- gas-phase dissociative electron attachment e⁻ + Fe(CO)3(OH2) → Fe(CO)2(OH2)⁻ (as loosely held pieces) + CO: r2SCAN-D4//ωB97X-D3(BJ) (remark: not checked against measurements; a ground state's spin is unsure) thermodynamic threshold (T = 0 K) 1.41 eV
- gas-phase dissociative electron attachment e⁻ + Ir(Me-amd)2 → Ir(Me-amd)⁻ (rearranged) + Me-amd, Me-amd: N,N'-dimethylacetamidinato: PBE0-D3(BJ)//ωB97X-D3(BJ) (remark: not checked against measurements; includes a large, rough spin-orbit shift) thermodynamic threshold (T = 0 K) 4.25 eV
- the gas-phase ion-pair formation e⁻ + Hf(OH)2 → Hf(OH)⁺ + OH⁻ + e⁻: r2SCAN-D4//ωB97X-D3(BJ) (remark: not checked against measurements) thermodynamic threshold (T = 0 K) 10.12 eV
- gas-phase dissociative ionization e⁻ + GaMe(OEt) → Ga(OEt)⁺ + CH3 + 2 e⁻: CCSD(T)//ωB97X-D3(BJ) (remark: not checked against measurements) thermodynamic threshold (T = 0 K) 9.90 eV